First-principles data

With DFT (r2SCAN), we obtain for ordered Hf0.5Zr0.5O2 (space group R-3m) an E_f of -3.80 eV/atom.